Relaxed structures from a DFT study of Ga on Si's site at the C core of the basal 90° Shockley partial in SiC (P63mc)

They can include metastable forms and reference structures, such as a clean host or a free molecule. Learned potentials proposed many of the starting structures, and made any amorphous part.

The defect in the dipole's cell (C448GaSi447, charge +1), relaxed in r2SCAN:
896
Lattice="19.5304 -20.1947 -1.4829 17.7455 20.1947 1.5496 0 0 12.3107" pbc="T T T"
C 7.018 -2.964 -0.092
Si 5.318 -2.26 -0.094
C 19.1 -17.97 -0.033
Si 20.902 -17.345 -0.033
C 20.983 -15.451 -0.01
C 15.688 -15.424 -0.014
Si 17.464 -14.8 -0.008
Si 22.777 -14.825 -0.003
C 17.499 -12.908 0.013
C 22.814 -12.919 0.023
Si 15.737 -12.275 0.014
Si 21.042 -12.285 0.021
Si 26.387 -12.309 0.046
C 10.429 -10.417 0.023
C 15.736 -10.397 0.033
C 21.051 -10.39 0.04
Si 13.964 -9.779 0.033
Si 19.272 -9.76 0.041
Si 24.618 -9.746 0.049
C 8.648 -7.954 0.005
Si 10.421 -7.362 0.036
C 31.81 -5.315 0.027
Si 6.938 -4.848 -0.037
Si 28.177 -4.584 0.036
C 33.729 -2.81 -0.006
C 28.167 -2.607 0.001
Si 31.962 -2.154 -0.021
C 26.398 -10.391 0.052
C 13.942 -7.902 0.051
C 19.25 -7.863 0.06
C 24.614 -7.829 0.064
C 29.972 -7.823 0.052
Si 15.697 -7.259 0.06
Si 21.021 -7.231 0.066
Si 26.398 -7.18 0.066
C 10.413 -5.515 0.059
C 15.645 -5.376 0.084
C 20.968 -5.338 0.087
C 26.382 -5.257 0.08
Si 12.14 -4.825 0.081
Si 17.392 -4.728 0.089
Si 22.737 -4.695 0.094
C 12.084 -2.939 0.127
C 17.279 -2.835 0.113
C 22.623 -2.799 0.123
Si 10.318 -2.431 0.146
Si 15.482 -2.22 0.122
Si 20.794 -2.189 0.117
Si 26.231 -2.087 0.13
C 15.254 -0.334 0.15
C 20.583 -0.304 0.136
Si 18.771 0.324 0.127
Si 13.424 0.281 0.191
Si 24.048 0.376 0.19
C 25.861 -0.222 0.3
C 9.845 -0.598 0.454
C 8.384 -0.606 1.164
C 29.599 -0.198 1.304
C 2.909 -0.319 1.426
Si 4.737 0.292 1.371
Si 31.41 0.394 1.43
C 4.939 2.187 1.432
Si 6.78 2.8 1.433
Si 18.245 -17.331 1.508
C 23.655 -15.467 1.533
C 18.327 -15.441 1.528
Si 14.835 -14.774 1.529
Si 20.111 -14.811 1.533
C 14.857 -12.894 1.55
Si 7.766 -7.353 1.537
C 7.779 -5.497 1.52
C 4.43 -2.887 1.455
C 30.993 -2.758 1.531
Si 7.895 -2.421 1.457
Si 2.708 -2.216 1.456
Si 34.665 -2.187 1.526
Si 29.202 -2.063 1.502
C 34.869 -0.292 1.491
Si 36.679 0.334 1.503
C 31.583 2.277 1.5
Si 33.362 2.886 1.513
Si 28.168 3.025 1.527
C 6.815 4.704 1.502
C 28.18 4.868 1.541
Si 29.949 5.454 1.54
Si 10.43 10.44 1.544
C 15.798 12.31 1.53
C 21.1 12.283 1.534
Si 17.583 12.931 1.528
Si 22.872 12.887 1.535
Si 12.241 12.974 1.528
C 17.642 14.824 1.506
C 22.91 14.765 1.512
Si 14.097 15.484 1.503
Si 19.434 15.45 1.502
C 19.55 17.348 1.472
Si 17.808 17.994 1.472
C 20.15 -12.912 1.555
C 25.485 -12.935 1.58
Si 13.092 -12.27 1.551
Si 18.383 -12.282 1.556
Si 23.71 -12.291 1.568
C 13.088 -10.407 1.568
C 18.388 -10.394 1.575
C 23.723 -10.386 1.584
Si 11.314 -9.808 1.566
Si 16.614 -9.764 1.576
Si 21.941 -9.754 1.583
Si 27.291 -9.746 1.594
C 11.303 -7.948 1.576
C 16.588 -7.875 1.595
C 21.927 -7.849 1.601
C 27.295 -7.817 1.601
Si 13.054 -7.3 1.591
Si 18.352 -7.243 1.602
Si 23.705 -7.211 1.607
Si 29.079 -7.174 1.589
C 13.02 -5.427 1.617
C 18.295 -5.355 1.624
C 23.665 -5.309 1.626
C 29.091 -5.237 1.576
Si 9.546 -4.932 1.602
Si 14.752 -4.754 1.627
Si 20.053 -4.714 1.63
Si 30.922 -4.663 1.563
Si 25.444 -4.65 1.63
C 10.505 2.093 1.643
C 15.939 2.202 1.647
C 21.252 2.229 1.644
C 26.434 2.388 1.637
Si 12.302 2.773 1.644
Si 17.701 2.838 1.638
Si 22.986 2.88 1.644
C 12.238 4.676 1.603
C 17.615 4.726 1.61
C 22.923 4.761 1.609
Si 8.626 5.301 1.56
Si 14.021 5.333 1.603
Si 19.379 5.366 1.606
Si 24.663 5.433 1.595
C 8.636 7.23 1.555
C 13.993 7.241 1.578
C 19.34 7.257 1.583
C 24.644 7.3 1.577
C 29.954 7.32 1.559
Si 12.205 7.869 1.57
Si 17.558 7.88 1.578
Si 22.868 7.895 1.579
Si 28.18 7.923 1.563
C 12.207 9.782 1.551
C 17.55 9.771 1.557
C 22.856 9.765 1.562
Si 15.776 10.407 1.551
Si 21.088 10.397 1.556
Si 26.397 10.379 1.565
C 9.568 -3.106 1.667
C 14.651 -2.86 1.658
C 19.936 -2.82 1.653
C 25.355 -2.746 1.666
Si 12.865 -2.266 1.676
Si 18.126 -2.202 1.653
Si 23.489 -2.162 1.666
C 12.56 -0.381 1.75
C 17.923 -0.316 1.667
C 23.231 -0.28 1.717
Si 16.105 0.31 1.678
Si 21.421 0.34 1.678
Si 10.687 0.2 1.895
Si 26.613 0.548 1.874
Si 7.464 0.228 2.738
Si 28.842 0.555 2.815
C 5.611 -0.362 2.88
C 19.099 -17.97 3.045
Si 20.901 -17.344 3.045
Si 6.932 -4.861 3.047
C 7.007 -2.99 2.997
Si 5.329 -2.259 2.976
C 32.222 -0.264 2.982
Si 2.061 0.322 2.966
Si 34.032 0.352 3.026
C 7.678 2.115 2.963
C 2.237 2.214 2.985
C 29.008 2.394 3.044
Si 4.056 2.829 2.977
Si 30.77 2.949 3.047
Si 5.927 5.346 3.037
C 14.973 14.842 3.046
C 20.286 14.804 3.046
Si 22.067 15.417 3.044
Si 16.777 15.465 3.041
C 16.89 17.364 3.016
C 20.982 -15.45 3.069
C 15.688 -15.424 3.064
Si 17.464 -14.8 3.07
Si 22.775 -14.825 3.075
C 17.499 -12.908 3.091
C 22.813 -12.919 3.101
Si 15.737 -12.275 3.092
Si 21.041 -12.286 3.099
Si 26.388 -12.31 3.124
C 10.429 -10.417 3.101
C 15.736 -10.397 3.111
C 21.051 -10.39 3.118
C 26.399 -10.392 3.13
Si 13.963 -9.779 3.11
Si 19.272 -9.76 3.118
Si 24.618 -9.747 3.127
C 8.648 -7.953 3.082
C 13.942 -7.901 3.128
C 19.25 -7.863 3.137
C 24.615 -7.829 3.142
C 29.972 -7.824 3.129
Si 10.421 -7.361 3.116
Si 15.696 -7.259 3.137
Si 21.021 -7.231 3.143
Si 26.398 -7.18 3.144
C 10.415 -5.514 3.141
C 31.81 -5.315 3.105
Si 28.177 -4.584 3.113
C 33.729 -2.81 3.071
C 28.167 -2.607 3.079
Si 31.962 -2.155 3.057
C 34.202 2.24 3.05
Si 9.541 2.699 3.137
C 9.527 4.632 3.117
C 14.936 4.71 3.147
C 20.277 4.737 3.15
C 25.548 4.831 3.135
C 30.812 4.817 3.073
Si 11.32 5.3 3.132
Si 16.709 5.353 3.144
Si 22.03 5.383 3.144
Si 27.301 5.469 3.091
C 11.31 7.223 3.109
C 16.671 7.252 3.12
C 21.996 7.267 3.121
C 27.295 7.326 3.1
Si 9.53 7.869 3.095
Si 14.884 7.873 3.114
Si 20.219 7.884 3.118
Si 25.52 7.913 3.112
C 9.537 9.793 3.083
C 14.882 9.773 3.093
C 20.207 9.766 3.098
C 25.511 9.772 3.105
Si 13.105 10.418 3.087
Si 18.437 10.403 3.092
Si 23.737 10.385 3.098
C 13.126 12.331 3.07
C 18.456 12.298 3.07
C 23.739 12.257 3.079
Si 14.919 12.944 3.066
Si 20.233 12.916 3.069
C 15.645 -5.375 3.161
C 20.968 -5.338 3.164
C 26.382 -5.257 3.158
Si 12.14 -4.823 3.161
Si 17.392 -4.728 3.167
Si 22.737 -4.695 3.171
C 12.088 -2.937 3.208
C 17.278 -2.835 3.19
C 22.624 -2.799 3.201
Si 10.326 -2.412 3.232
Si 15.48 -2.22 3.199
Si 20.794 -2.189 3.195
Si 26.231 -2.087 3.208
C 15.25 -0.335 3.223
C 20.583 -0.304 3.213
Si 18.771 0.324 3.203
C 13.244 2.17 3.194
C 18.607 2.215 3.181
C 23.87 2.261 3.189
Si 15.019 2.818 3.181
Si 20.357 2.853 3.178
Si 25.57 2.974 3.174
Si 13.418 0.279 3.269
Si 24.048 0.375 3.268
C 25.86 -0.222 3.378
C 9.899 -0.574 3.527
C 8.316 -0.561 4.145
C 29.6 -0.198 4.382
Si 4.752 0.295 4.448
C 4.434 -2.877 4.527
Si 7.891 -2.394 4.517
Si 2.71 -2.215 4.53
C 2.924 -0.319 4.493
Si 31.41 0.394 4.508
C 4.934 2.185 4.509
Si 6.773 2.775 4.514
C 17.994 19.891 4.527
Si 18.245 -17.331 4.586
C 23.655 -15.47 4.61
C 18.327 -15.441 4.606
Si 14.835 -14.774 4.606
Si 20.11 -14.811 4.611
C 14.857 -12.894 4.628
C 20.15 -12.912 4.633
Si 13.092 -12.27 4.629
Si 18.383 -12.282 4.634
Si 23.711 -12.294 4.645
C 13.088 -10.407 4.645
Si 11.314 -9.807 4.644
Si 7.767 -7.353 4.616
C 7.78 -5.498 4.599
Si 30.922 -4.663 4.641
C 30.993 -2.758 4.608
Si 34.665 -2.187 4.605
Si 29.202 -2.063 4.579
C 34.868 -0.292 4.57
Si 36.677 0.334 4.582
C 31.583 2.277 4.578
Si 33.362 2.886 4.591
Si 28.168 3.025 4.604
C 6.817 4.682 4.571
C 28.18 4.868 4.619
Si 8.625 5.29 4.638
Si 29.949 5.454 4.617
C 8.635 7.223 4.632
C 29.954 7.32 4.637
Si 12.204 7.865 4.647
Si 28.18 7.923 4.64
C 12.206 9.78 4.628
C 17.55 9.771 4.635
C 22.856 9.765 4.64
Si 10.43 10.439 4.621
Si 15.776 10.407 4.629
Si 21.088 10.396 4.634
Si 26.397 10.38 4.643
C 15.799 12.31 4.608
C 21.098 12.281 4.612
Si 17.583 12.931 4.605
Si 22.87 12.883 4.614
Si 12.241 12.974 4.606
C 17.641 14.824 4.584
C 22.906 14.758 4.591
Si 14.097 15.484 4.581
Si 19.433 15.45 4.58
C 19.548 17.348 4.551
Si 17.806 17.995 4.55
C 25.487 -12.942 4.654
C 18.388 -10.394 4.653
C 23.724 -10.388 4.661
Si 16.614 -9.764 4.654
Si 21.941 -9.755 4.661
Si 27.291 -9.746 4.672
C 11.303 -7.948 4.655
C 16.588 -7.875 4.673
C 21.927 -7.85 4.679
C 27.295 -7.817 4.679
Si 13.055 -7.3 4.669
Si 18.352 -7.243 4.679
Si 23.705 -7.211 4.684
Si 29.079 -7.174 4.667
C 13.021 -5.426 4.696
C 18.296 -5.355 4.701
C 23.665 -5.31 4.704
C 29.091 -5.237 4.654
Si 9.543 -4.92 4.678
Si 14.753 -4.753 4.705
Si 20.053 -4.714 4.707
Si 25.444 -4.65 4.707
C 9.559 -3.088 4.741
C 14.654 -2.86 4.736
C 19.936 -2.82 4.73
C 25.354 -2.746 4.744
Si 18.126 -2.202 4.73
Si 23.489 -2.161 4.744
C 17.922 -0.317 4.743
C 10.51 2.086 4.723
C 15.939 2.201 4.724
C 21.252 2.229 4.722
C 26.434 2.388 4.715
Si 12.303 2.77 4.722
Si 17.701 2.838 4.715
Si 22.986 2.88 4.721
C 12.237 4.673 4.68
C 17.615 4.726 4.688
C 22.923 4.761 4.687
Si 14.02 5.332 4.68
Si 19.379 5.366 4.684
Si 24.663 5.433 4.673
C 13.992 7.24 4.656
C 19.34 7.257 4.66
C 24.644 7.3 4.655
Si 17.558 7.88 4.656
Si 22.868 7.895 4.656
Si 12.871 -2.262 4.756
C 12.579 -0.379 4.837
C 23.23 -0.28 4.794
Si 16.105 0.309 4.754
Si 21.42 0.34 4.756
Si 10.709 0.186 4.967
Si 26.614 0.548 4.952
Si 7.483 0.212 5.811
Si 28.841 0.555 5.892
C 5.616 -0.36 5.956
Si 2.071 0.321 6.041
C 7.682 2.109 6.04
C 19.1 -17.97 6.123
Si 20.902 -17.345 6.123
C 20.982 -15.451 6.146
C 15.688 -15.424 6.142
Si 17.464 -14.8 6.148
Si 6.934 -4.853 6.122
C 7.011 -2.979 6.068
C 33.729 -2.81 6.149
Si 5.332 -2.255 6.053
Si 31.962 -2.155 6.134
C 32.222 -0.264 6.06
Si 34.031 0.352 6.104
C 2.238 2.213 6.062
C 34.201 2.24 6.128
C 29.008 2.394 6.122
Si 4.054 2.827 6.058
Si 30.77 2.949 6.124
Si 5.929 5.336 6.112
C 13.125 12.33 6.147
C 18.456 12.299 6.148
Si 14.919 12.944 6.143
Si 20.233 12.917 6.147
C 14.973 14.842 6.123
C 20.287 14.806 6.123
Si 22.069 15.42 6.12
Si 16.776 15.465 6.119
C 16.889 17.363 6.094
Si 22.776 -14.827 6.153
C 17.499 -12.908 6.169
C 22.813 -12.92 6.178
Si 15.737 -12.275 6.17
Si 21.041 -12.286 6.177
Si 26.388 -12.311 6.2
C 10.429 -10.417 6.179
C 15.736 -10.397 6.188
C 21.051 -10.39 6.195
C 26.399 -10.393 6.206
Si 13.964 -9.779 6.188
Si 19.272 -9.76 6.196
Si 24.618 -9.747 6.204
C 8.649 -7.954 6.16
C 13.942 -7.902 6.205
C 19.25 -7.863 6.215
C 24.615 -7.829 6.22
C 29.972 -7.824 6.206
Si 10.421 -7.358 6.192
Si 15.697 -7.259 6.215
Si 21.021 -7.231 6.221
Si 26.398 -7.18 6.221
C 10.413 -5.509 6.215
C 15.646 -5.376 6.239
C 20.968 -5.338 6.242
C 26.382 -5.257 6.235
C 31.81 -5.315 6.183
Si 12.14 -4.822 6.238
Si 17.393 -4.728 6.244
Si 22.737 -4.695 6.249
Si 28.177 -4.584 6.191
C 28.167 -2.607 6.156
Si 9.544 2.692 6.215
C 9.527 4.627 6.195
C 14.936 4.71 6.225
C 20.277 4.737 6.227
C 25.547 4.831 6.213
C 30.812 4.817 6.151
Si 11.319 5.297 6.21
Si 16.709 5.354 6.221
Si 22.029 5.383 6.222
Si 27.301 5.469 6.169
C 11.31 7.221 6.187
C 16.671 7.252 6.198
C 21.996 7.267 6.199
C 27.295 7.326 6.178
Si 9.53 7.867 6.172
Si 14.884 7.873 6.192
Si 20.219 7.884 6.196
Si 25.52 7.913 6.19
C 9.537 9.791 6.16
C 14.882 9.773 6.171
C 20.207 9.766 6.176
C 25.511 9.772 6.183
Si 13.105 10.417 6.164
Si 18.437 10.403 6.17
Si 23.737 10.385 6.176
C 23.739 12.257 6.157
C 12.087 -2.937 6.284
C 17.281 -2.835 6.268
C 22.623 -2.799 6.278
Si 10.324 -2.409 6.308
Si 15.485 -2.22 6.276
Si 20.794 -2.189 6.272
Si 26.23 -2.087 6.286
C 15.259 -0.334 6.303
C 20.582 -0.304 6.291
Si 13.432 0.278 6.348
Si 18.77 0.323 6.281
Si 24.047 0.375 6.346
C 13.246 2.17 6.273
C 18.607 2.215 6.258
C 23.87 2.261 6.266
Si 15.019 2.818 6.259
Si 20.357 2.852 6.255
Si 25.57 2.974 6.252
C 25.86 -0.222 6.456
C 9.902 -0.574 6.597
C 8.317 -0.557 7.223
C 29.599 -0.198 7.46
Si 4.761 0.292 7.529
C 4.435 -2.877 7.604
Si 7.89 -2.389 7.596
Si 2.712 -2.215 7.608
C 2.929 -0.319 7.571
C 34.869 -0.292 7.647
Si 31.409 0.394 7.586
C 4.938 2.184 7.588
Si 6.777 2.772 7.594
C 6.818 4.681 7.648
C 19.55 17.349 7.627
Si 17.807 17.995 7.627
C 18 19.891 7.602
Si 18.246 -17.331 7.664
C 23.657 -15.47 7.688
C 18.327 -15.441 7.683
Si 14.834 -14.774 7.684
Si 20.111 -14.811 7.689
C 14.857 -12.894 7.705
C 20.15 -12.913 7.711
C 25.486 -12.936 7.729
Si 13.092 -12.27 7.706
Si 18.384 -12.282 7.712
Si 23.711 -12.292 7.722
C 13.088 -10.406 7.723
C 18.388 -10.394 7.731
C 23.723 -10.386 7.739
Si 11.314 -9.807 7.72
Si 16.614 -9.764 7.731
Si 21.941 -9.754 7.739
Si 27.291 -9.746 7.749
C 11.303 -7.947 7.731
Si 7.767 -7.352 7.692
Si 13.055 -7.3 7.746
Si 29.079 -7.174 7.744
C 7.78 -5.498 7.674
C 29.091 -5.237 7.732
Si 30.922 -4.663 7.719
C 30.993 -2.758 7.686
Si 34.665 -2.187 7.682
Si 29.202 -2.063 7.657
Si 36.68 0.334 7.658
C 31.583 2.277 7.656
Si 33.362 2.886 7.669
Si 28.168 3.025 7.682
C 28.18 4.868 7.697
Si 8.626 5.289 7.716
Si 29.949 5.454 7.695
C 8.635 7.223 7.71
C 13.992 7.24 7.733
C 19.34 7.257 7.738
C 24.644 7.3 7.732
C 29.954 7.32 7.715
Si 12.204 7.865 7.724
Si 17.558 7.88 7.733
Si 22.868 7.895 7.734
Si 28.18 7.923 7.718
C 12.206 9.78 7.705
C 17.55 9.771 7.712
C 22.856 9.765 7.718
Si 10.43 10.438 7.698
Si 15.776 10.407 7.706
Si 21.088 10.396 7.711
Si 26.397 10.379 7.721
C 15.799 12.31 7.685
C 21.099 12.282 7.69
Si 17.584 12.931 7.683
Si 22.871 12.886 7.691
Si 12.241 12.974 7.683
C 17.642 14.825 7.662
C 22.908 14.762 7.667
Si 14.097 15.484 7.659
Si 19.433 15.451 7.657
C 16.589 -7.875 7.751
C 21.927 -7.849 7.757
C 27.295 -7.817 7.756
Si 18.352 -7.243 7.757
Si 23.705 -7.211 7.762
C 13.022 -5.428 7.771
C 18.296 -5.355 7.779
C 23.665 -5.31 7.782
Si 9.542 -4.919 7.755
Si 14.754 -4.754 7.782
Si 20.054 -4.714 7.785
Si 25.444 -4.65 7.785
C 9.559 -3.087 7.818
C 14.657 -2.861 7.812
C 19.937 -2.82 7.809
C 25.354 -2.746 7.822
Si 12.875 -2.265 7.831
Si 18.127 -2.202 7.809
Si 23.488 -2.161 7.822
C 17.924 -0.317 7.822
Si 16.108 0.309 7.834
Si 21.42 0.34 7.834
C 10.512 2.082 7.802
C 15.939 2.201 7.803
C 21.252 2.229 7.799
C 26.434 2.388 7.793
Si 12.303 2.77 7.8
Si 17.701 2.838 7.793
Si 22.986 2.88 7.799
C 12.237 4.673 7.758
C 17.616 4.726 7.765
C 22.923 4.761 7.765
Si 14.02 5.332 7.757
Si 19.379 5.365 7.761
Si 24.663 5.433 7.751
C 12.587 -0.381 7.911
C 23.23 -0.28 7.872
Si 10.723 0.179 8.037
Si 26.613 0.548 8.029
Si 7.502 0.21 8.881
C 5.626 -0.363 9.041
Si 28.841 0.555 8.97
C 7.005 -2.992 9.141
Si 5.333 -2.258 9.133
C 32.222 -0.264 9.137
Si 2.071 0.322 9.116
C 7.685 2.112 9.122
C 2.241 2.213 9.14
Si 4.061 2.825 9.139
C 19.1 -17.97 9.2
Si 20.903 -17.345 9.2
C 20.983 -15.451 9.224
C 15.688 -15.424 9.219
Si 17.464 -14.8 9.225
Si 22.777 -14.826 9.231
C 17.499 -12.908 9.247
Si 15.737 -12.275 9.247
C 8.648 -7.953 9.238
Si 6.931 -4.858 9.197
C 33.73 -2.81 9.227
C 28.167 -2.607 9.234
Si 31.962 -2.155 9.212
Si 34.032 0.352 9.181
C 34.202 2.24 9.205
C 29.008 2.394 9.2
Si 30.769 2.949 9.202
C 30.812 4.817 9.229
Si 5.928 5.344 9.187
Si 27.301 5.469 9.247
Si 9.531 7.869 9.249
C 9.537 9.792 9.237
C 14.882 9.773 9.248
Si 13.105 10.417 9.241
Si 18.437 10.403 9.247
C 13.126 12.331 9.225
C 18.456 12.299 9.225
C 23.739 12.257 9.234
Si 14.919 12.944 9.221
Si 20.233 12.917 9.224
C 14.973 14.842 9.201
C 20.287 14.806 9.201
Si 22.069 15.421 9.197
Si 16.777 15.465 9.197
C 16.89 17.364 9.171
C 22.814 -12.919 9.255
Si 21.042 -12.286 9.254
Si 26.388 -12.309 9.277
C 10.429 -10.417 9.256
C 15.736 -10.397 9.266
C 21.051 -10.39 9.273
C 26.398 -10.391 9.284
Si 13.964 -9.779 9.266
Si 19.272 -9.76 9.274
Si 24.618 -9.747 9.282
C 13.942 -7.902 9.283
C 19.25 -7.863 9.293
C 24.614 -7.829 9.297
C 29.972 -7.823 9.284
Si 10.421 -7.359 9.269
Si 15.697 -7.259 9.293
Si 21.021 -7.231 9.299
Si 26.398 -7.18 9.299
C 10.415 -5.512 9.291
C 15.646 -5.376 9.317
C 20.968 -5.338 9.32
C 26.382 -5.257 9.313
C 31.81 -5.315 9.26
Si 12.144 -4.826 9.314
Si 17.393 -4.728 9.322
Si 22.737 -4.695 9.327
Si 28.177 -4.584 9.269
C 17.28 -2.835 9.346
C 18.607 2.215 9.337
C 23.87 2.261 9.344
Si 9.542 2.694 9.292
Si 15.019 2.819 9.337
Si 20.357 2.852 9.333
Si 25.57 2.974 9.329
C 9.528 4.63 9.273
C 14.936 4.71 9.302
C 20.277 4.737 9.305
C 25.547 4.831 9.29
Si 11.32 5.299 9.287
Si 16.709 5.354 9.299
Si 22.029 5.383 9.3
C 11.311 7.223 9.265
C 16.672 7.252 9.275
C 21.996 7.267 9.276
C 27.295 7.326 9.255
Si 14.885 7.873 9.269
Si 20.219 7.884 9.273
Si 25.52 7.914 9.267
C 20.207 9.766 9.253
C 25.511 9.772 9.261
Si 23.737 10.385 9.253
C 12.097 -2.945 9.359
C 22.623 -2.799 9.356
Si 10.339 -2.421 9.381
Si 15.483 -2.22 9.355
Si 20.794 -2.189 9.35
Si 26.23 -2.087 9.363
C 15.258 -0.335 9.382
C 20.583 -0.304 9.369
Si 13.43 0.279 9.426
Si 18.771 0.323 9.36
Si 24.047 0.375 9.423
C 13.246 2.171 9.352
C 25.86 -0.222 9.533
C 9.923 -0.594 9.666
C 8.385 -0.608 10.219
C 29.599 -0.198 10.537
C 2.922 -0.32 10.646
Si 4.762 0.289 10.612
Si 18.246 -17.331 10.741
C 4.434 -2.886 10.681
Si 7.902 -2.383 10.65
Si 2.712 -2.216 10.686
Si 29.202 -2.063 10.735
C 34.869 -0.292 10.724
Si 36.68 0.334 10.735
Si 31.41 0.394 10.663
C 4.946 2.184 10.67
C 31.583 2.277 10.733
Si 6.788 2.796 10.68
Si 33.362 2.886 10.746
C 6.816 4.703 10.719
C 17.642 14.824 10.739
C 22.906 14.757 10.743
Si 14.097 15.484 10.736
Si 19.434 15.451 10.735
C 19.551 17.348 10.704
Si 17.808 17.995 10.705
C 18 19.891 10.678
C 23.657 -15.468 10.765
C 18.327 -15.441 10.761
Si 14.835 -14.774 10.762
Si 20.111 -14.811 10.766
C 14.857 -12.894 10.783
C 20.151 -12.912 10.788
C 25.487 -12.935 10.81
Si 13.092 -12.27 10.784
Si 18.384 -12.282 10.789
Si 23.711 -12.291 10.8
C 13.088 -10.407 10.801
C 18.388 -10.394 10.808
C 23.723 -10.386 10.816
Si 11.314 -9.808 10.798
Si 16.614 -9.764 10.809
Si 21.941 -9.754 10.816
Si 27.291 -9.746 10.827
C 11.303 -7.948 10.808
C 16.588 -7.875 10.829
C 21.927 -7.849 10.834
C 27.295 -7.817 10.834
Si 7.766 -7.352 10.77
Si 13.055 -7.301 10.824
Si 18.352 -7.243 10.835
Si 23.705 -7.211 10.839
Si 29.079 -7.174 10.822
C 7.779 -5.498 10.752
C 29.091 -5.237 10.809
Si 9.543 -4.925 10.831
Si 30.922 -4.663 10.796
C 30.993 -2.758 10.764
Si 34.666 -2.187 10.759
Si 28.168 3.025 10.76
C 12.238 4.676 10.836
C 17.616 4.726 10.843
C 22.923 4.761 10.842
C 28.18 4.868 10.775
Si 8.627 5.3 10.793
Si 14.021 5.333 10.834
Si 19.379 5.366 10.839
Si 24.663 5.433 10.828
Si 29.949 5.454 10.773
C 8.636 7.23 10.787
C 13.993 7.241 10.811
C 19.34 7.257 10.816
C 24.644 7.3 10.81
C 29.954 7.32 10.792
Si 12.205 7.869 10.801
Si 17.558 7.88 10.811
Si 22.868 7.895 10.812
Si 28.18 7.923 10.796
C 12.207 9.782 10.782
C 17.55 9.771 10.79
C 22.856 9.765 10.795
Si 10.43 10.439 10.776
Si 15.776 10.407 10.784
Si 21.087 10.396 10.789
Si 26.397 10.38 10.798
C 15.799 12.31 10.763
C 21.098 12.281 10.767
Si 17.584 12.931 10.761
Si 22.87 12.884 10.768
Si 12.241 12.974 10.761
C 13.021 -5.429 10.851
C 18.296 -5.355 10.857
C 23.665 -5.309 10.859
Si 14.753 -4.754 10.86
Si 20.053 -4.714 10.863
Si 25.444 -4.65 10.863
C 9.563 -3.098 10.889
C 14.654 -2.86 10.892
C 19.936 -2.82 10.886
C 25.354 -2.746 10.899
Si 12.87 -2.264 10.909
Si 18.126 -2.202 10.886
Si 23.489 -2.162 10.9
C 17.923 -0.316 10.9
C 23.23 -0.28 10.95
Si 16.107 0.309 10.912
Si 21.42 0.34 10.912
C 10.506 2.09 10.883
C 15.939 2.202 10.881
C 21.252 2.229 10.877
C 26.434 2.388 10.87
Si 12.303 2.772 10.878
Si 17.701 2.838 10.871
Si 22.986 2.88 10.877
C 12.576 -0.379 10.992
Si 10.706 0.195 11.11
Si 26.613 0.548 11.107
Ga 7.49 0.274 11.891
Si 28.842 0.555 12.048
C 5.534 -0.398 12.145
C 32.222 -0.264 12.215
Si 2.07 0.32 12.197
C 2.24 2.212 12.217
C 7.707 2.236 12.215
Si 4.059 2.827 12.213
C 16.89 17.364 12.249
Si 34.032 0.352 12.258
C 34.202 2.24 12.283
C 29.008 2.394 12.277
Si 30.77 2.949 12.28
C 30.812 4.817 12.306
Si 5.93 5.344 12.267
Si 27.301 5.47 12.324
C 11.315 7.231 12.343
C 27.295 7.326 12.333
Si 9.532 7.871 12.327
Si 14.885 7.873 12.347
Si 25.52 7.914 12.345
C 9.537 9.794 12.316
C 14.882 9.773 12.326
C 20.207 9.766 12.331
C 25.511 9.772 12.338
Si 13.105 10.418 12.32
Si 18.437 10.403 12.325
Si 23.737 10.385 12.331
C 13.125 12.331 12.303
C 18.456 12.299 12.303
C 23.739 12.257 12.312
Si 14.919 12.944 12.299
Si 20.233 12.917 12.302
C 14.973 14.842 12.279
C 20.287 14.804 12.278
Si 22.068 15.417 12.273
Si 16.777 15.465 12.274
C 13.245 2.172 12.429
C 18.607 2.215 12.414
C 23.87 2.261 12.422
Si 9.538 2.732 12.369
Si 15.019 2.819 12.414
Si 20.357 2.853 12.411
Si 25.57 2.974 12.407
C 9.541 4.657 12.351
C 14.936 4.711 12.38
C 20.277 4.737 12.383
C 25.548 4.831 12.368
Si 11.325 5.311 12.365
Si 16.709 5.354 12.377
Si 22.03 5.383 12.377
C 16.671 7.252 12.353
C 21.996 7.267 12.354
Si 20.219 7.884 12.351
C 17.998 19.891 13.756
